Computed values

| crystal | space group | case | method | result |
|---|---|---|---|---|
| MAX-phase V2GaC | - | - | r²SCAN, at 300 K with vibrations | phonon-corrected volume V at 300 K from the r2SCAN meta-GGA 11.89 Å3/atom |
| Ga2GeTe | I-42d | - | AMSET without the carriers' screening of phonons (r²SCAN's bands fitted to HSE06's, with spin-orbit coupling) | fraction of hole scattering due to polar phonons in the pure crystal at 600 K 85 %; best-to-worst-axis S²σ ratio at 600 K from AMSET, at the hole concentration that maximises the best-axis S²σ 1.1; maximum p-type power factor along the best axis at 600 K from AMSET 34.1 μW/(cm K²); p-type conductivity at p = 10¹⁹ cm⁻³ and 600 K (AMSET) 143 S/cm; hole drift mobility μ computed using AMSET at a carrier density of 10¹⁹ cm⁻³ and 600 K 89 cm2/V·s |
| Rb3PtO4 | I4/mmm | - | r2SCAN | mass density 5.32 g/cm³; energy relative to the most stable decomposition products -33 meV per atom |
| Cu4 Te4 Zr1 | P-43m | - | r2SCAN | V/N 24.9 Å3/atom |
| Ba1 O2 Zn1 | P3_121 | - | r²SCANh | calculated minimum direct band gap 3.72 eV; calculated Eg (with SOC) 3.69 eV; mass density 5.83 g/cm³; energy relative to the most stable decomposition products -12 meV per atom |
| Pd3 Se6 Te2 | R-3 | - | r²SCAN, from the optical spectrum | intraband plasma energy ħω_p 3.02 eV |
| Cu2 Mg1 Sn1 Te4 | I-42m | temperature: 300, carriers: electrons, doping: 19 | r2SCAN | effective polar optical phonon energy 24 meV; input longitudinal modulus for the AMSET calculation 74 GPa |
| Al1 As8 In7 | F-43m | - | r²SCAN+rVV10 | max. principal κL (300 K, BTE, r2SCAN) 15.68 W/m-K |